Task: estimate the HISS result for interstitial O in amorphous In-Ga-Zn-O with an In:Ga:Zn atomic ratio of 4:1:1 (at a site where it rests at charge 0 as a peroxide ion, with O bonded to In at 2.12 Å, Ga at 2.18 Å, and O bonded to Zn at 1.97 Å, In at 2.12 Å) (remark: a learned potential made the glass; not checked against measurements, and a related check on crystals missed; a single hole may be bound too weakly; one site in one model; includes a lasting rearrangement of the glass; a lower form of another sort isn't counted).
Answer: effective U of the defect -0.51 eV

Q: What does rev-vdW-DF2 give for the elementary step CF₂* → CF* + F* on C-covered Ru(0001) with 3.9 preadsorbed C atoms per nm² (supercell area of 1.02 nm²) (remark: this method missed its lab check on clean surfaces' barriers; the search may have missed a lower arrangement of the layer)?
A: The reaction barrier measured from the adsorbed reactant is 0.22 eV, the E_a,rev (from separately adsorbed products) is 0.83 eV and the change in apparent activation energy relative to the clean surface, both measured from the gas phase is 0.20 eV.

Task: estimate the r²SCAN on r²SCAN+rVV10 geometries result for an F atom (bonded to C) of intact adsorbed CH2F2 on amorphous Al₂O₃ with a surface OH density of 7.2 nm⁻² (at a coverage of 0.90/nm²) (remark: one small patch, and a learned potential made the glass; the surface is metastable, as it has a lower form).
Answer: ground-state q_Bader(F) -0.67 e, F Bader charge (core-hole state, incl. hole charge) 0.08 e and ΔN_Bader of the adsorbate (core-hole state minus ground state, overestimates charge transfer) 0.07

Q: What does r²SCAN on r²SCAN+rVV10 geometries give for a C atom (in C12H15Hf; bonded to 3 H and C; one of 2 alike) of the adsorbed product of the step O-Hf(MeCp)2(OMe)* → O-HfH(MeCp)2* + H2C=O (earlier: Hf(MeCp)2Me(OMe) binds at O-H and loses Me as CH4) on α-cristobalite SiO2(101) with 4.9 single silanols per nm² (coverage 0.61 per nm²) (remark: the product may have lower forms)?
A: The ground-state q_Bader(C) is 0.02 e, the C Bader charge (core-hole state, incl. hole charge) is -1.14 e, the ΔN_Bader of the adsorbate (core-hole state minus ground state, overestimates charge transfer) is 0.07 and the peak-to-peak variation of the initial-state carbon 1s shift among like atoms is 0.12 eV.

Task: estimate the PBEsol ΔSCF on r²SCAN+rVV10 geometries result for a B atom (in B2H5; bonded to 3 H and B, and to Si and Ni of the surface) of reacted B2H6 (split into B2H5 (on Ni and Si) and H (on Si)) on bare NiSi(010), in the setting Pnma, whose b is the shortest axis (coverage 0.89 per nm²) (remark: its lab check passed, but had no case like this; the thin slab distorts; the surface is metastable, as it has a lower form; other products may be lower).
Answer: boron 1s electron binding energy below the Fermi level after calibration against a single experimental peak 190.03 eV

Task: estimate the PBE0-D3(BJ)//ωB97X-D3(BJ) result for the gas-phase dissociative ionization e⁻ + PFBr → PBr⁺ + F + 2 e⁻ (remark: not checked against measurements).
Answer: thermochemical threshold at 0 K 13.75 eV

Task: estimate the HSE06 ΔSCF on r²SCAN geometries result for an O atom (neighbours Ga at 1.90 Å (which has 5 O), Ga at 2.04 Å (5 O), In at 2.12 Å (6 O), In at 2.30 Å (6 O)) in a-InGaZnO₄ (cooling rate 270 K/ps) (defect-free, melt-quenched sample 7) (remark: not checked against measurements; a learned potential made the glass).
Answer: O 1s binding energy relative to the average for oxygen in the defect-free film 0.02 eV

Task: estimate the r²SCAN+rVV10 result for Hf-substitutional Sn in freestanding ML 1T-HfSe₂ (remark: not checked against measurements).
Answer: formation energy when neutral (from α-Sn and hcp Hf) 3.76 eV